Computed values

formula & symmetry & case & theory & result \\
\hline
rhombohedral Au1 Ni2 Sn4 & R-3m & Zn(Au) center, sublattice concentration 1/4 & SOGGA & near-Fermi-level density of states (DOS, window half-width ≈ 0.4 eV) 0.392 states/eV per atom \\
rhombohedral YC3O6H3 & R3m & neutral V(C) center, 26-atom host supercell & r²SCAN & total magnetization of the cell 2 μ_B; highest spin moment of any atom 1.277 μ_B \\
rhombohedral Mo6 V1 & R-3m & - & SCAN+rVV10 & near-Fermi-level density of states (DOS, window half-width ≈ 0.2 eV) 0.489 states/eV per atom \\
NiAs-type MgSe (11-20) & P63/mmc & thickness t = 11.5 Å & HSE06 & ionization potential 6.43 eV \\